Computed values

- In6GeBr8 [R-3]: r²SCAN+rVV10 mean Bader basin volume (In) 31.2 Å³, mean Bader basin volume (Ge) 17.0 Å³, mean Bader basin volume (Br) 36.1 Å³
- CaSrAsCl [#160]: r²SCAN+rVV10 formation energy -1.96 eV/atom